r²SCAN+rVV10 run on bare Ru(0001), reaction PhNMe2 → C8H10N* + H* (by C-H scission; PhNMe2 = N,N-dimethylaniline), 1.01 nm² cell (remark: not checked against measurements) finished: reaction energy (from the separated reactants to the adsorbed products) = -3.85 eV
RPBE run on coincidence interface of Pnma NiSi(010) with Ta-terminated WC-type TaN(0001), matched at 5:19 surface cells, rotated by 7.4°, TaN strained by 3.5% and -3% (remark: not checked against measurements; an idealized interface; the partner is strained, as a thick film wouldn't be; a lower structure may exist) finished: work of cleaving inside the NiSi, leaving its interfacial layer attached = 2.44 J/m²
r²SCAN+rVV10 run on amorphous GaF3, vacancy left by removing a top Ga atom (originally bonded to 5 F) and 3 F, 1.39 nm² cell (remark: not checked against measurements; one site of one small amorphous model) finished: change in energy once the other metal atoms can change sites = -0.14 eV
PBE0-D3(BJ)//ωB97X-D3(BJ) run on process HCOF(g) + e⁻ → HCO(g) + F⁺(g) + 2e⁻ (remark: not checked against measurements) finished: thermochemical threshold energy at 0 K = 22.54 eV
r²SCAN run on the Σ73 (981)[-111] symmetric tilt grain boundary in fcc Al (remark: a lower structure may exist; may depend on the cell's size) finished: shortest Al-Al distance = 2.57 Å
r²SCAN run on beta-silicon nitride, Re_Si, net spin 1 μB at charge 0 and 0 μB at charge -1 (remark: such values missed their lab check) finished: relaxation energy (charge 0, from the geometry of charge -1) = 0.64 eV, Huang Rhys factor (charge 0, from the geometry of charge -1) = 14, effective phonon energy (charge 0, along the 0/-1 configuration coordinate) = 36 meV, relaxation energy (charge -1, from the geometry of charge 0) = 0.64 eV, Huang Rhys factor (charge -1, from the geometry of charge 0) = 14, effective phonon energy (charge -1, along the 0/-1 configuration coordinate) = 36 meV
r²SCAN+rVV10 run on freestanding ZrO2 membrane with (101) faces and 12 cation layers, derived from the monoclinic P21/c polymorph, bare (remark: not checked against measurements; the k-mesh can miss a band edge) finished: ionisation energy (mean of both faces) = 6.21 eV, electron affinity (mean of both faces) = 1.94 eV, calculated band gap (counting any surface states) = 4.3 eV
r²SCAN+rVV10//rev-vdW-DF2 run on reaction TaCp(CO)4(g) + 3 Al(C2H5)3(g) → Al3Ta(s) + CpH(g) + 9 C2H4(g) + 4 CO(g) + 4 H2(g) (remark: this method missed its lab check, putting depositions too far uphill) finished: electronic reaction energy = 11.66 eV, reaction free energy with each gas at 1 bar (200 °C) = 1.45 eV, reaction free energy with each gas at 1 bar (300 °C) = -0.38 eV, reaction free energy with each gas at 1 bar (400 °C) = -2.19 eV
DD-r²SCAN run on 4H-silicon carbide, P_Si-Vac_C complex, in its lowest form at each charge (remark: its two charges lie on unlike sites or axes; not checked against measurements) finished: transition level above valence band (0/-1) = 2.69 eV, pressure coefficient of the transition level's height above the valence band (0/-1) = 0 meV/GPa, pressure coefficient of the transition level's depth below the conduction band (0/-1) = 3 meV/GPa
PBE0-D3(BJ)//ωB97X-D3(BJ) run on the gas-phase dissociation AlH2(OSiH3) → AlH(OSiH3) + H (remark: not checked against measurements) finished: bond dissociation energy at 0 K = 3.37 eV
HSE06 on r²SCAN geometries run on underdense amorphous InGaZnO4 of density 5.24 g/cm³, O atom (bonded to 2 In and 1 Zn; to 1 In and 2 Zn without the defect; 2.77 Å from the defect) at an O vacancy holding one H (charge -1; as H on metal; the missing O was bonded to 1 In and 2 Zn; nearest metals In at 1.7 Å, Zn at 1.8 Å, Zn at 1.9 Å, Zn at 2.5 Å and Zn at 3.2 Å) (remark: such values missed their lab check; a learned potential made the glass; metals trap two of the electrons, and in HSE06 such forms are almost never as stable as charge +1) finished: quadrupole coupling C_Q of ¹⁷O = 6.26 MHz
LAK on r²SCAN geometries run on amorphous In-Ga oxide (In:Ga = 1:5), O atom (neighbours Ga at 1.83 Å (which has 3 O), Ga at 1.84 Å (4 O), In at 2.16 Å (5 O); 3.55 Å from the defect) at an O vacancy holding one H (charge 0; as H on metal; the missing O was bonded to 3 Ga; nearest metals Ga at 1.8 Å, Ga at 2.0 Å, Ga at 2.7 Å, Ga at 3.1 Å and Ga at 3.4 Å) (remark: a learned potential made the glass; this form is never the stable one in HSE06) finished: net s spin on the atom (in its PAW sphere) = 0.009 electrons, net p spin on the atom (in its PAW sphere) = 0.064 electrons
HSE06 on r²SCAN geometries run on In-Zn-O in the amorphous phase (In:Zn at. ratio 1:5), In atom (neighbours O at 2.04, 2.09, 2.11, 2.26 and 2.28 Å; nearest metal Zn at 3.05 Å; 4.78 Å from the defect) at an O vacancy holding two H (charge +1; as two H on metals; the missing O was bonded to 4 Zn; nearest metals Zn at 1.8 Å, Zn at 1.9 Å, Zn at 2.3 Å, Zn at 2.4 Å and Zn at 3.1 Å) (remark: a learned potential made the glass; the structure isn't a minimum in HSE06; this form is never the stable one in HSE06) finished: net s spin on the atom (in its PAW sphere) = -0.002 electrons, net p spin on the atom (in its PAW sphere) = 0.000 electrons, net d spin on the atom (in its PAW sphere) = 0.001 electrons
r²SCAN run on the (50-51) twin boundary in WC-type MoP (remark: not checked against measurements; a lower structure may exist; may depend on the cell's size) finished: grain boundary energy = 1.478 J/m², excess volume per area = 0.23 Å
HSE06 on r²SCAN geometries run on amorphous In-Ga-Zn oxide (In:Ga:Zn = 10:1:1), In atom (bonded to 5 O at 2.10 to 2.19 Å), defect-free, quenched sample 2 (remark: such values missed their lab check, which had only other elements; a learned potential made the glass) finished: quadrupole coupling C_Q of ¹¹⁵In = 145 MHz
LAK on r²SCAN geometries run on amorphous indium gallium zinc oxide with an atomic ratio of In:Ga:Zn = 1:3:2, O atom (bonded to 2 In and 1 Ga; 3.93 Å from the defect) at an O vacancy holding one H (charge -1; as H on metal; the missing O was bonded to 1 In and 2 Ga; nearest metals Ga at 1.5 Å, Ga at 1.7 Å, In at 2.7 Å, Zn at 3.1 Å and In at 3.5 Å) (remark: such values missed their lab check; a learned potential made the glass; metals trap two of the electrons, and in HSE06 such forms are almost never as stable as charge +1) finished: quadrupole coupling C_Q of ¹⁷O = 5.17 MHz